- Hf adatom on the Al-terminated D0_22-Al<sub>3</sub>Hf(101) surface, most stable bulk-truncated termination: DFT (r2SCAN) (remark: not checked against measurements; its lowest form is Hf on Al's site plus Al adatom; a lower path may exist; may include the magnetism of the slab's underside; uses lower magnetic states in which it wasn't relaxed) Vineyard attempt frequency (across [010]) 3.1 THz, magnitude of the saddle's imaginary frequency (across [010]) 1.9 THz
- NiSi2 [Fm-3m], Ni-Si divacancy: DFT (r2SCAN) (remark: not checked against measurements; an unusually large prefactor, for which the harmonic approximation is untested) Vineyard attempt frequency 550000 THz